Simulation summary

HSE06 predicts that interstitial H near the interface of Al2O3 on GaN(0001) (5.1 Å into the GaN from interface 2, the N face, (000-1), of GaN against Al2O3, bonded to 1 N at charge +1, bonded to 3 Ga at charge -1) (remark: one site in one model; this method missed its lab check; includes rebonding) has a ΔQ (+1/-1) of 8.5 amu^½ Å.
r2SCAN gives a Co_i center in monoclinic HfO2 (total spin moment of 2 μB in the +1 charge state and 1 μB in the 0 charge state, with a metastable structure in the +1 charge state) a ΔQ (+1/0) of 4.28 amu^½ Å and a ΔR_max between charge states +1 and 0 of 0.29 angstrom.
DD-r2SCAN predicts that a nearest-neighbor v_O–v_O pair in ZnO (spin state with total moment 1 μB for defect charge +3 and 0 μB for defect charge +2) (remark: one charge is never the lowest (negative U); the pair isn't bound at some charges) has a ΔQ (+3/+2) of 6.20 amu^½ Å and a ΔR_max between charge states +3 and +2 of 0.47 angstrom.
HISS predicts that a Pb_Ga center in GaN (spin state with total moment 0 μB for defect charge +1 and 1 μB for defect charge 0) has a ΔQ (+1/0) of 1.16 amu^½ Å and a ΔR_max between charge states +1 and 0 of 0.15 angstrom.